DFT results

DFT (PBE) gives a 2D form of ScInSb2S6 (remark: doubtful) an electron affinity of 4.8 eV.